Simulation summary

Q: What does DFT (PBEsol) give for CsRhSe2 (R-3m)?
A: The directionally averaged hole effective mass (harmonic mean) is 0.859 m_e, the isotropic shear modulus μ (Hill approximation) is 31.42 GPa, the VRH Young's modulus is 80.07 GPa, the stiffness matrix element C11 is 121.7 GPa and the stiffness matrix element C12 is 37.65 GPa.

Task: estimate the DFT (PBEsol) result for Li₂PbGeTe₃Se (#8).
Answer: directionally averaged hole effective mass (harmonic mean) 0.418 m_e, isotropic shear modulus μ (Hill approximation) 10.88 GPa, VRH Young's modulus 27.71 GPa, highest phonon frequency at q = 0 for the cell used in the calculation 339.5 cm^-1, isotropic Poisson ratio (VRH) 0.274 and polycrystalline longitudinal elastic wave velocity v_l 2.481 km s⁻¹